compound; symmetry; system; method; remark; result; expt.
Li2U3O7(PO4)2; I41/amd, No. 141; -; r²SCAN; -; low-frequency dielectric constant 8.1; -
CaB3O5(OH); Pna21, No. 33; -; HSE; -; "ε_inf 2.61; optical index n 1.62; birefringence δ 0.034; reflectivity below the band gap 0.055; optical polarizability 8.57 Å³ per formula unit"; CaB3O5(OH) (phase not stated): refractive index 1.65 (at 589 nm, greatest principal value)
Zr4Fe2In5; P2/m; Zr 3d core level, reference: zirconium, in space group 194; r²SCAN; -; "E_B referred to the Fermi level 178.97 eV; core-level shift 0.17 eV; core-level shift in the initial-state approximation 0.12 eV; screening contribution to ΔE_B 0.06 eV"; -
SrUP2S8; P42/mbc, No. 135; T = 300 K; r2SCAN+rVV10; -; "phonon frequency below which 50% of the heat is carried 30 cm^-1; phonon frequency below which 90% of the heat is carried 61 cm^-1"; -
KNaEuTaO5; P4/nmm; -; r²SCAN; without LO-TO splitting; highest phonon wavenumber at q = 0 (without LO–TO splitting) 817 cm^-1; -
PdIn6Ga2O8; Fm-3m, No. 225; -; r²SCAN; -; low-frequency dielectric constant 14.9; -
Ba3In4O9; R32, No. 155; -; r²SCAN; "has imaginary modes; without LO-TO splitting"; highest phonon wavenumber at q = 0 (without LO–TO splitting) 675 cm^-1; -
half-Heusler CePtBi; -; T = 600 K; r2SCAN+rVV10; -; "cubic anharmonic force as a percentage of the harmonic force at classical thermal displacements 23; % of heat-carrying phonon scattering from 4ph processes 19; percentage contribution of tunneling to thermal conductivity 4"; -
GaAl2P3; Cc, No. 9; -; r²SCAN; -; c_v at 298 K 0.577 J/(g K); -
Cs2GeSe3; C2/m; -; r2SCAN+rVV10; without LO-TO splitting; highest phonon wavenumber at q = 0 (without LO–TO splitting) 314 cm^-1; -
alpha-boron; R-3m, No. 166; -; r²SCAN; -; "thermal pressure coefficient along the a axis at room temperature 2.2 MPa/K; temperature derivative of thermal pressure in the b direction at room temperature 2.2 MPa/K; compressive thermal stress along c per unit temperature rise in a fixed cell at room temperature 2.2 MPa/K"; -
Cu2CdSiTeS3; Cm; electrons; HSE06+SOC; -; "thermopower S with 1e+18 carriers/cm³ at 900 K -465 uV/K; thermopower S with 1e+19 carriers/cm³ at 900 K -274 uV/K; thermopower S with 1e+20 carriers/cm³ at 900 K -132 uV/K"; -